Calculated properties

r²SCAN-D4/SMD//B3LYP-D4 run on neutral aqueous hydrolysis of GeH₂(SiH₃)–SiH₃ (a cluster mimicking SiGe) at the Ge–Si bond, 1 further explicit water, in pure water, direct path with no adduct (remark: this method missed its lab check; ωB97M-V's barriers for Ge and SiGe are far above those from measured etch rates) finished: Δ‡G at 25 °C (greatest increase from the reactants or any preceding local minimum) = 201.2 kJ mol⁻¹, log10(k_Eyring/s⁻¹) per bond at 25 °C in pure water = -22.5
ωB97M-V/SMD//B3LYP-D4 run on the aqueous cleavage of the Si-H bond of SiH(CH3)2-H (a cluster model of hydrogen-rich SiC or SiCO) by OH⁻, 3 further explicit waters, etchant at 1 mol/L, associative path (remark: this method missed its lab check) finished: Δ‡G at 25 °C (greatest increase from the reactants or any preceding local minimum) = 75.6 kJ mol⁻¹, base-10 logarithm of the per-bond Eyring rate in s⁻¹ at 25 °C and an etchant concentration of 1 mol L⁻¹ = -0.4, Eyring log(k2/M⁻¹ s⁻¹) per bond at 25 °C and infinite dilution = -0.4
PBE0-D3(BJ)/SMD//B3LYP-D4 run on aqueous cleavage of the Si-Si bond of Si(OH)₂-Si on an edge of a ten-atom silicon cage capped with H, as on a (100) face (a cluster model of silicon), by F⁻ with NH₄⁺, 3 further explicit waters, etchant at 1 mol/L, its parts already together, associative path (remark: this method missed its lab check) finished: Δ‡G at 25 °C (greatest increase from the reactants or any preceding local minimum) = 37.8 kJ mol⁻¹, log10 k (Eyring, per bond, k in s⁻¹, 25 °C, 1 M preassociated etchant) = 6.2
DLPNO-CCSD(T)/CBS//B3LYP-D4 plus ωB97M-V/SMD solvation run on aqueous reaction in which the HO₂⁻ anion oxidizes the silicon–germanium bond of the SiGe model cluster Si(GeH₃)(OH)₂-GeH₃, no further explicit waters, etchant at 1 mol/L, multistep oxidation (remark: this method missed its lab check; with so few waters the barrier may be far off; ωB97M-V's barriers for Ge and SiGe are far above those from measured etch rates) finished: Δ‡G at 25 °C (greatest increase from the reactants or any preceding local minimum) = 36.4 kJ mol⁻¹, base-10 logarithm of the per-bond Eyring rate in s⁻¹ at 25 °C and an etchant concentration of 1 mol L⁻¹ = 6.4
r²SCAN-D4/SMD//B3LYP-D4 run on Si–N scission in SiCN by F⁻(aq) with NH₄⁺(aq) (cluster model: Si(CH₂SiH₃)(OH)₂-NHSiH₃), 3 further explicit waters, etchant at 1 mol/L, its parts already together, associative path (remark: this method missed its lab check; ωB97M-V's Si-N barriers are far below those from measured etch rates) finished: Δ‡G at 25 °C (greatest increase from the reactants or any preceding local minimum) = 48.1 kJ mol⁻¹, log10 k (Eyring, per bond, k in s⁻¹, 25 °C, 1 M preassociated etchant) = 4.4
LC-ωPBE-D3(BJ)/SMD//B3LYP-D4 run on reaction of the HF₂⁻ anion with TaO(OH)₂–OTaO(OH)₂ (model compound for Ta₂O₅) that cleaves the Ta–O linkage in water, no further explicit waters, etchant at 1 mol/L, a path on which the metal first binds the new group (remark: this method missed its lab check; rough, as its top isn't a saddle; the metal has fewer neighbors than in many solids, so may react far more easily than its film; the metal may hold too few waters; with so few waters the barrier may be far off; ωB97M-V's barriers on metals are below measured ones; forms with a further bridge, which can be much lower, were left out) finished: Δ‡G at 25 °C (greatest increase from the reactants or any preceding local minimum) = 48.8 kJ mol⁻¹, base-10 logarithm of the per-bond Eyring rate in s⁻¹ at 25 °C and an etchant concentration of 1 mol L⁻¹ = 4.2
PBE0-D3(BJ)/SMD//B3LYP-D4 run on reaction of Sn(CH₃)(OH)₂-OSn(OH)₂CH₃ with HF₂⁻ in water breaking the Sn-O bond (cluster model of a tin-oxo resist), 3 further explicit waters, etchant at 1 mol/L, an alternative to the lowest path found, a path on which the metal first binds the new group (remark: this method missed its lab check; the metal has fewer neighbors than in many solids, so may react far more easily than its film; the metal may hold too few waters; ωB97M-V's barriers on metals are below measured ones; forms with a further bridge, which can be much lower, were left out) finished: Δ‡G at 25 °C (greatest increase from the reactants or any preceding local minimum) = 28.0 kJ mol⁻¹
ωB97M-V/SMD//B3LYP-D4 run on aqueous oxidation of the Si-Si bond of Si(OSiH3)(SiH3)(OH)-SiH3 (a cluster model of silicon with oxygen) by peracetic acid, 3 further explicit waters, etchant at 1 mol/L, an alternative to the lowest path found, multistep oxidation (remark: this method missed its lab check) finished: Δ‡G at 25 °C (greatest increase from the reactants or any preceding local minimum) = 81.4 kJ mol⁻¹
r²SCAN-D4/SMD//B3LYP-D4 run on the aqueous oxidation of the Ge-Si bond of GeH2(SiH3)-SiH3 (a cluster model of SiGe) by H2O2, 4 further explicit waters, etchant at 1 mol/L, an alternative to the lowest path found, one-step oxidation (remark: this method missed its lab check; ωB97M-V's barriers for Ge and SiGe are far above those from measured etch rates) finished: Δ‡G at 25 °C (greatest increase from the reactants or any preceding local minimum) = 86.1 kJ mol⁻¹
ωB97M-V/C-PCM//B3LYP-D4 run on aqueous reaction in which the ClO⁻ anion oxidizes the germanium–silicon bond of the SiGe model cluster GeH(SiH₃)₂-SiH₃, 3 further explicit waters, etchant at 1 mol/L, multistep oxidation (remark: this method missed its lab check; only the oxidant's O transfer was searched, and its Cl transfer may be much faster; ωB97M-V's barriers for Ge and SiGe are far above those from measured etch rates) finished: Δ‡G at 25 °C (greatest increase from the reactants or any preceding local minimum) = 50.8 kJ mol⁻¹, base-10 logarithm of the per-bond Eyring rate in s⁻¹ at 25 °C and an etchant concentration of 1 mol L⁻¹ = 3.9
r²SCAN-D4/SMD//B3LYP-D4 run on the aqueous oxidation of the Si-Si bond of SiH3-SiH3 (a cluster model of silicon) by H2O2, 6 further explicit waters, etchant at 1 mol/L, an alternative to the lowest path found, one-step oxidation (remark: this method missed its lab check) finished: Δ‡G at 25 °C (greatest increase from the reactants or any preceding local minimum) = 75.2 kJ mol⁻¹
r²SCAN-D4/SMD//B3LYP-D4 run on H₃PO₄-assisted Si-N hydrolysis step in aqueous etching of SiCN (modeled by the SiF₃-N(CH₃)SiH₃ cluster), 3 further explicit waters, etchant at 1 mol/L, associative path (remark: this method missed its lab check; ωB97M-V's Si-N barriers are far below those from measured etch rates) finished: Δ‡G at 25 °C (greatest increase from the reactants or any preceding local minimum) = 47.1 kJ mol⁻¹, base-10 logarithm of the per-bond Eyring rate in s⁻¹ at 25 °C and an etchant concentration of 1 mol L⁻¹ = 4.5
r²SCAN-D4/SMD//B3LYP-D4 run on reaction GeH₂(GeH₃)-GeH₃ + H2O (Ge-Ge cleavage, aqueous, Ge cluster model), 4 further explicit waters, in pure water, direct path with no adduct (remark: this method missed its lab check; ωB97M-V's barriers for Ge and SiGe are far above those from measured etch rates) finished: Δ‡G at 25 °C (greatest increase from the reactants or any preceding local minimum) = 160.5 kJ mol⁻¹, log10(k_Eyring/s⁻¹) per bond at 25 °C in pure water = -15.3
r²SCAN-D4/SMD//B3LYP-D4 run on breaking of the silicon-silicon bond in Si(SiH₃)(OH)₂-SiH₃ (a molecular model of silicon) by HF under aqueous conditions, 1 further explicit water, etchant at 1 mol/L, an alternative to the lowest path found, associative path (remark: this method missed its lab check) finished: Δ‡G at 25 °C (greatest increase from the reactants or any preceding local minimum) = 92.2 kJ mol⁻¹
ωB97M-V/SMD//B3LYP-D4 run on OH⁻-induced Ge–Ge cleavage of Ge(OH)F₂-GeH₃ in water (cluster model for Ge), 3 further explicit waters, etchant at 1 mol/L, associative path (remark: this method missed its lab check; ωB97M-V's barriers for Ge and SiGe are far above those from measured etch rates) finished: Δ‡G at 25 °C (greatest increase from the reactants or any preceding local minimum) = 128.5 kJ mol⁻¹, base-10 logarithm of the per-bond Eyring rate in s⁻¹ at 25 °C and an etchant concentration of 1 mol L⁻¹ = -9.7, Eyring log(k2/M⁻¹ s⁻¹) per bond at 25 °C and infinite dilution = -1.4
r²SCAN-D4/SMD//B3LYP-D4 run on aqueous HF/H₃O⁺ etching of the Si-N bond of SiF₂-NH within the SiF₂NH(SiH₂NH) ring (cluster representing silicon nitride), 3 further explicit waters, etchant at 1 mol/L, its parts already together, associative path (remark: this method missed its lab check; rough, as its top isn't a saddle; ωB97M-V's Si-N barriers are far below those from measured etch rates) finished: Δ‡G at 25 °C (greatest increase from the reactants or any preceding local minimum) = 29.5 kJ mol⁻¹, log10 k (Eyring, per bond, k in s⁻¹, 25 °C, 1 M preassociated etchant) = 7.6